DFT results

Compound; Functional; Remark; Result
Ni3Sr/a-HfO2 gate stack; r2SCAN meta-GGA; a learned potential made the glass; "vacuum work function of the separated metal slab 2.57 eV; ideal work of separation with unrelaxed surfaces 2.16 J/m^2"
AlTc/a-HfO2 gate stack; r2SCAN meta-GGA; a learned potential made the glass; "vacuum work function of the separated metal slab 4.18 eV; ideal work of separation with unrelaxed surfaces 2.35 J/m^2"
Au3Ag/a-HfO2 gate stack; r2SCAN meta-GGA; a learned potential made the glass; "vacuum work function of the separated metal slab 4.50 eV; ideal work of separation with unrelaxed surfaces 0.618 J/m^2"
Ba3Pt on amorphous HfO2; r2SCAN meta-GGA; a learned potential made the glass; vacuum work function of the separated metal slab 2.27 eV
CdZr on amorphous HfO2; r2SCAN meta-GGA; a learned potential made the glass; "vacuum work function of the separated metal slab 3.49 eV; ideal work of separation with unrelaxed surfaces 2.10 J/m^2"
Ni3V/a-ZrO2 gate stack; r2SCAN meta-GGA; a learned potential made the glass; "vacuum work function of the separated metal slab 4.39 eV; ideal work of separation with unrelaxed surfaces 2.25 J/m^2"
Al3Lu/a-ZrO2 gate stack; r2SCAN meta-GGA; a learned potential made the glass; "vacuum work function of the separated metal slab 3.64 eV; ideal work of separation with unrelaxed surfaces 2.30 J/m^2"
Pb3Ru on amorphous HfSiO4; r2SCAN meta-GGA; a learned potential made the glass; "vacuum work function of the separated metal slab 3.93 eV; ideal work of separation with unrelaxed surfaces 0.168 J/m^2"